Calculated properties

| Formula | Space group | Case | Functional | Remark | Result |
|---|---|---|---|---|---|
| HfSiO4 on Si(001) | - | O atom (bonded to 2 Hf at 1.92 to 1.93 Å with an angle of 135°; 1.2 Å from the defect's centre; 2.5 Å into the amorphous HfSiO4 from the interface) at an O vacancy (charge 0; 2.8 Å into the amorphous HfSiO4 from the interface) in a stack | PBEsol ΔSCF on HSE06 geometries | atoms' shifts narrowly missed their lab check; one small model of the interface; includes a wider rearrangement of the stack; atoms move off their sites | O 1s BE shift (reference: mean peak position inside the amorphous HfSiO4, defect absent) -1.13 eV; initial-state O 1s CLS vs. the mean line of the defect-free a-HfSiO4 interior -0.33 eV; core-hole relaxation contribution to the O 1s chemical shift vs. the defect-free a-HfSiO4 interior average -0.80 eV |
| clean amorphous HfO2 | - | Cl atom (bonded to Hf of the surface) of reacted SiMe3Cl (split into C3H9Si (on O) and Cl (on Hf)), coverage 0.84 per nm² | HSE06 ΔSCF on r²SCAN+rVV10 geometries | not checked against measurements; one small patch, and a learned potential made the glass; other products may be lower | Cl 2p3/2 XPS chemical shift from Cl bound to Si in gas-phase chlorotrimethylsilane (TMSCl) -1.72 eV |
| interstitial Ga near the interface of amorphous Al2O3 on amorphous InGa3Zn2O8 | - | 6.8 Å into the amorphous InGa3Zn2O8 from interface 1, bonded to 4 O at charge +3, bonded to 1 In + 3 O at charge +1, Fermi level at the VBM of amorphous InGa3Zn2O8, against α-Ga | HISS | one site in one model; not converged with the cell's size; a hybrid's energy for a metal is a doubtful reference; not checked against measurements | formation energy (q = +3) -10.67 eV; formation energy (q = +1) -3.55 eV |
| indium-doped c-ZnS (F-43m) (In on 6.25% of Zn sites, 1.6×10²¹ In atoms per cm³) | - | periodic array of neutral dopants, at the undoped r2SCAN lattice, no spin-orbit coupling | r2SCAN | not checked against measurements; its carriers are neither clearly free nor bound | mean energy of the minority-spin In s level in the conduction band (above the valence band edge) 3.09 eV; bottom of the minority-spin In s level in the conduction band (above the valence band edge) 2.81 eV; top of the minority-spin In s level in the conduction band (above the valence band edge) 3.15 eV; filling of the minority-spin In s level in the conduction band 0.0 %; share on In of the minority-spin In s level in the conduction band 45 % |
| clean Si(111)-2×2 with adatoms | - | reaction GeH3SiH3(g) → GeH2SiH3* + H* (dissociative adsorption; GeH2SiH3 goes to the Si adatom and H to the Si rest atom) at an adatom and the nearest rest atom (bare Si and bare Si), 1.54 nm² cell | r²SCAN+rVV10 | - | d(Ge–Si) at the TS (bond formed) 3.18 angstrom; d(H–Si) at the TS (bond formed) 1.82 angstrom; d(Ge–H) at the TS (bond cleaved) 1.75 angstrom; lower bound on the magnitude of the imaginary frequency at the transition state 374 cm-1 |
| hydrogenated amorphous silicon-carbon alloy (a-SiC:H) with 42 at.% H (model composition Si40C44H60) | - | reaction Si-H + HBr → Si-Br + H2 of one molecule with one Si-H bond, at one 1.48 Å bond picked as typical, with the attacked Si bonded to 1 H and 3 C, and the leaving H to 1 Si | PBE0-D3(BJ) on r²SCAN+rVV10 geometries | barely checked against measurements; the glass is a bond-switching model; probably about 0.2 eV too low, to judge by coupled cluster on molecules | transition-state energy relative to the gas-phase molecule and pristine glass 1.56 eV; activation energy E_a from the lowest-energy pre-reaction state at the bond 1.18 eV |
| hydroxylated monoclinic ZrO2 (001) facet with 7.5 μ-OH groups per nm² | - | surface O atom (bonded to H and 2 Zr; accepting an H bond from O, donating an H bond to O; 0.2 Å below the adsorbate-free surface's top heavy atom) beside reacted acetic acid (split into C2H3O2 (on Zr) and H (on O)), coverage 0.93 per nm² | r²SCAN on r²SCAN+rVV10 geometries | other products may be lower | ground-state partial charge on O from Bader analysis -1.36 e; Bader charge of O with the core hole (hole charge included) -0.84 e |
| atomic fluorine occupying a subsurface interstice of the stepped Ir(211) facet | - | the most weakly bound atom of an adsorbed layer of 9.6 F atoms/nm² (7 per cell), with the others left on the surface, most stable site up to 2.15 Å deep | rev-vdW-DF2 | this method missed its lab check on pure metals; metastable, as a structure with a displaced host atom lies over 1 eV lower | energy referenced to fluorine adsorbed on the surface 5.22 eV |
| non-polar orthorhombic (Pbcn) Hf0.5Zr0.5O2 with C on 3.12% of the anion sites and compensating vacancies on 3.12% of the O sites | - | stress-free, one quasi-random Hf16Zr16C2O60 cell | r²SCAN+rVV10 | - | cell volume normalised by the number of cation sites 36.33 Å3 |
| amorphous Ga-Zn oxide (Ga:Zn = 2:1) | - | O atom (bonded to 1 Ga and 3 Zn; 3.66 Å from the defect) at an O vacancy holding one H (charge -1; as H on metal; the missing O was bonded to 2 Ga and 2 Zn; nearest metals Ga at 1.8 Å, Zn at 2.1 Å, Zn at 2.1 Å, Ga at 2.4 Å and Ga at 3.3 Å) | r2SCAN | not checked against measurements; a learned potential made the glass; metals trap two of the electrons; includes a lasting rearrangement of the glass; without the cell's charged background, about 0.2 eV higher per unit of positive charge; with the core hole its sign may differ | O 1s XPS binding energy shift (initial-state approximation) referenced to the mean of all O sites in the defect-free film 0.05 eV; initial-state O 1s core-level binding energy shift relative to the same atom in the defect-free structure 0.33 eV |
| cleavage of the Si–O bond of Si(CH3)(OH)2–OSi(OH)3, a molecular model of a low-κ organosilicate dielectric, by HF together with H3PO4 in water | - | 3 further explicit waters, etchant at 1 mol/L, its parts already together, associative path | ωB97M-V/SMD//B3LYP-D4 | this method missed its lab check | largest free energy barrier at 25 °C measured from the reactants or any preceding minimum 66.2 kJ mol⁻¹; log₁₀(k_TST/s⁻¹) per bond (25 °C, [preassociated etchant] = 1 M) 1.2 |
| niobium mononitride (NbN) | P-6m2 | vacancy-mediated migration of Rh, on N's site, paired with a vacancy of N | PBEsol on r²SCAN geometries | the same calculation in r2SCAN missed its lab check; an upper bound | activation energy for diffusion with a frozen-in vacancy concentration 2.27 eV |
| amorphous InGaZnO4 with 6.9 OH/nm² | - | band of the Ga-O stretch of OH bonded to Ga (the lower in wavenumber of 2 such; one mode per cell) at the reacting site before the step O-H* + O-AlMe2* → (O)2AlMe* + CH4 (earlier: AlMe3 monomer binds at O-H and loses Me as CH4), 1.2 nm² cell | r²SCAN+rVV10 | one small patch, and a learned potential made the glass; noisy force constants | Cartesian interatomic force constant along the bond 16.1 eV/Å² |
| diamond (carbon) | - | S_C-Si_C pair, charge -1, spin 1/2, about Cs symmetry | r²SCAN on HSE06 geometries | - | total net spin on carbon atoms 0.75 electrons; total net spin on sulfur atoms 0.24 electrons; total net spin on silicon atoms 0.01 electrons |
| RuCl2(CO)3(a) → RuCl2(CO)2(a) + CO(a) on Ru(0001) precovered with 7.9 × 10¹⁴ NH/cm² | - | 1.02 nm² cell | rev-vdW-DF2 | this method missed its lab check on clean surfaces' barriers; the barrier may be too high, as the path starts above the reactants' lowest state; the layer rearranges into a higher form than its reference, and a lower one may exist | apparent activation energy relative to the gas-phase reactant -3.03 eV; transition-state destabilisation relative to the clean surface, both energies referenced to the gas (positive = less stable) 1.60 eV |
| interstitial H in a non-crystalline Al-Sn-Zn mixed oxide (Al:Sn:Zn = 1:2:4 by moles of metal) | - | mean over sites | r2SCAN | a learned potential made the glass; not checked against measurements; some of its traps are shallow in r2SCAN, and may ionise in a larger cell | relative energy of OH beside two trapped electrons with respect to the hydride (q = -1) -0.66 eV |